DFT results

## ordered In0.5Ga0.5S0.5Se0.5, 2D sheet
PBE+rVV10L results
calculated band gap: 1.9 eV

## rhombohedral RbYF4 (space group R-3m, #166)
GGA-PBEsol results
lattice constant a: 3.991 Å
lattice constant c: 21.78 Å
density: 4.151 g/cm³
mean distance to the nearest neighbour: 2.308 Å
mean distance from Rb to its 6 nearest neighbours: 2.745 Å

## monoclinic MgZnPI (space group Pm, #6), superlattice, 1/1 stacking
GLLB-SC results
mean electron mass: 0.26 electron masses

## Zn2PBr, sheet
PBE+D3(BJ) results
remark: doubtful
ionization potential: 4.3 eV

## tetragonal TaSiC2 (space group I-42d, #122)
PET-OMAD-S (machine-learned potential) results
bulk modulus: 210 GPa

## monoclinic ordered RuPtGe0.5Si1.5 (space group Pm, #6)
rSCAN results
remark: doubtful: it includes the strain energy of another functional's geometry
energy of formation: -0.6 eV per atom

## rutile TiO2 (space group P42/mnm)
r²SCAN results
remark: doubtful: it includes the strain energy of another functional's geometry
energy of formation: -3.3 eV per atom
experimental value: formation enthalpy -3.26 eV/atom (rutile, 298 K)

## orthorhombic TlPbI3 (thallium lead iodide) (space group Cmcm, #63)
GGA-PBEsol results
mean electron mass: 0.32 electron masses

## orthorhombic InBAl2Sb2As2 (space group Pmm2, #25)
GGA-PBEsol results
volume: 24 Å³ per atom

## trigonal ordered Cd0.5Hg0.5Te (space group P3m1, #156)
GGA-PBE results
volume: 37 Å³ per atom

## rhombohedral ordered Hf1.5Zr1.5CN (space group R3, #146), superlattice, 1/1 stacking
LDA results
energy of formation: -1.2 eV per atom

## ScGe2SbS5, sheet
GGA-PBEsol results
remark: doubtful: it includes the strain energy of another functional's geometry
energy of formation: -0.7 eV per atom

## tetragonal NbO2F (niobium dioxyfluoride) (space group P4/mmm, #123)
GGA-PBEsol results
energy of formation: -2.8 eV per atom

## monoclinic ordered Si0.375Ge0.375Sn0.25 (space group Pm, #6), superlattice, 1/1 stacking
MACE-MPA-0 (machine-learned potential) results
bulk modulus: 64 GPa

## tetragonal ordered Sn0.75Si0.125Ge0.125 (space group P-4m2, #115), superlattice, 1/1 stacking
PET-MAD-S 1.6 (machine-learned potential) results
shear modulus (Hill average): 21.83 GPa
Young's modulus (Hill average): 56.47 GPa
elastic constant C11: 78.61 GPa
elastic constant C12: 23.35 GPa
elastic constant C13: 35.36 GPa
elastic constant C33: 64.73 GPa

## orthorhombic TiNbCo2Pt2Al2 (space group Pmmm, #47), superlattice, 2/2 stacking
r²SCAN results
volume: 14 Å³ per atom